Computed values

| Formula | Symmetry | Case | Method | Remark | Result |
|---|---|---|---|---|---|
| H solute at the bcc Mo Σ7 (321)[-111] STGB | - | interstitial impurity, 1.08 impurity atoms per nm² | LAK + Landauer transport | the same calculation in r2SCAN missed its lab check on pure metals' clean boundaries; may not be converged | specific resistance added to the clean boundary's 0.004 fΩ m²; specific resistance 0.806 fΩ m²; mean electron reflection probability 48.0 %; Landauer conductance per area 0.5959 ×10¹⁵ S/m² |
| isolated palladium atom on a free-standing hexagonal BN monolayer with a divacancy | - | relaxed adsorbed position, 70 atoms per periodic cell of the sheet | r2SCAN+rVV10 | - | highest filled level relative to the vacuum (on the atom's side) -5.44 eV; lowest empty level relative to the vacuum (on the atom's side) -4.32 eV |
| the reaction Rh(CH2CHCHCH2)Cp(g) + 19 O3(g) → Rh(s) + 9 CO2(g) + 9/2 H2(g) + 19 O2(g) + H2O(g) | - | - | RPBE//rev-vdW-DF2 | this method missed its lab check, putting depositions too far uphill | electronic reaction energy -66.58 eV; reaction free energy with each gas at 1 bar (200 °C) -75.79 eV; reaction free energy with each gas at 1 bar (300 °C) -77.63 eV; reaction free energy with each gas at 1 bar (400 °C) -79.44 eV |
| α-cristobalite SiO2(101) with 4.9 single silanols per nm² | - | Si atom (in Cl4H2NSi2; bonded to 3 Cl and Si) of the adsorbed product of the step O-Si(SiCl3)Cl2* + NH3 → O-Si(SiCl3)Cl(NH2)* + HCl (earlier: Si2Cl6 binds at O-H and loses Cl as HCl; SiCl3 = trichlorosilyl), coverage 0.61 per nm² | r2SCAN ΔSCF on r2SCAN+rVV10 geometries | its lab check passed, but had no case like this; the product may have lower forms | core-level Si 2p3/2 binding energy (from the vacuum level of the adsorbate-free surface, calibrated to one measured line) 108.77 eV; core-level Si 2p3/2 binding-energy shift (relative to the substrate's own line) 0.13 eV; initial-state part of the Si 2p3/2 shift (relative to the substrate's own line) 0.89 eV; final-state (screening) part of the Si 2p3/2 shift (relative to the substrate's own line) -0.76 eV |
| 2H-AlN | - | silicon substitutional on nitrogen (Si(N)), charge +1, spin 1, about Cs symmetry, nucleus: N with 4 Al at 1.88 to 1.91 Å, 3.25 Å from the atom with the most spin | hybrid DFT (HSE06) | - | principal ¹⁴N hyperfine value (smallest in size) 2.53 MHz; principal ¹⁴N hyperfine value (middle in size) 2.56 MHz; principal ¹⁴N hyperfine value (largest in size) 5.83 MHz; core-polarization part of the isotropic ¹⁴N hyperfine coupling -0.98 MHz |
| rutile TiO2 with 1 Sc for Ti and 1 Sb for Ti in 8 formula units | - | lowest arrangement found, stress-free, space group C2/m, the ideal rutile cell's axes a ≤ b, single domain at 0 K and fixed strain | DFT (PBEsol) | the same calculation in r2SCAN+rVV10 missed its lab check; undoped rutile TiO2 comes out much too soft | mean static permittivity 137; static permittivity along a 76.5; static permittivity along b 76.5; static permittivity along c 259 |
| gas-phase dissociation SnMe2(NH2)2 → SnMe(NH2)2 + CH3 | - | - | PBE0-D3(BJ)//ωB97X-D3(BJ) | not checked against measurements | bond dissociation energy at 0 K 2.72 eV |
| YCuSi | P63/mmc | r2SCAN-relaxed structure | PBEsol + Boltzmann transport with a constant mean free path | the same calculation in r2SCAN missed its lab check; the mean Hall coefficient's sign depends on the scattering that is assumed | ordinary weak-field Hall coefficient at 295 K (negative if electron-like) (field along a) -2.45 ×10⁻¹⁰ m³/C; ordinary weak-field Hall coefficient at 295 K (negative if electron-like) (field along c) -4.61 ×10⁻¹⁰ m³/C; ordinary weak-field Hall coefficient at 295 K (negative if electron-like) (averaged over directions) -3.17 ×10⁻¹⁰ m³/C |
| gaseous XeF4 | - | name: xenon tetrafluoride | ωB97X-D3(BJ) | - | Hirshfeld charge on the Xe atom 0.95 e; Hirshfeld charge on each F atom -0.24 e |
| reaction SiN(CH3)2* + H* → HN(CH3)2* + Si* on Si-terminated NiSi2(111) | - | - | optB88-vdW//rev-vdW-DF2 | not checked against measurements | reaction energy (each species adsorbed separately) 0.04 eV |
| the gas-phase dissociative electron attachment e⁻ + SnMe(NMe2) → Sn(NMe2) + CH3⁻ | - | - | PBE0-D3(BJ)//ωB97X-D3(BJ) | not checked against measurements | thermochemical threshold energy at 0 K 2.46 eV |
| 2×1 reconstruction of the Si0.5Ge0.5 (100) surface terminated with one hydrogen per dimerized atom | - | inhibitor layer of aniline (bound by aniline → C6H6N* + H*, opening a bond of the surface), supercell area of 1.22 nm² | ωB97M-V//r2SCAN+rVV10 | r2SCAN+rVV10 missed its lab check on layers' densities and losses; this layer may not form | saturation coverage (until sites run out or further molecules gain over 0.5 eV less than the first) 3.3 molecules per nm² |